Computed values

1. NbMnPtAl (F4̄3m): OFR2 density of states within about 0.2 eV of the Fermi level 0.772 states/eV per atom, mean Fermi velocity 2.369 10⁵ m/s, spin polarisation near the Fermi level 54.99 %, largest spin moment on one atom 0.809 μB
2. RuNiCuAl₂ (P3m1), at 3 GPa: TM (remark: doubtful: the average over energy may be far from the value at the Fermi level itself, and can even change the other way) density of states within about 0.2 eV of the Fermi level 0.421 states/eV per atom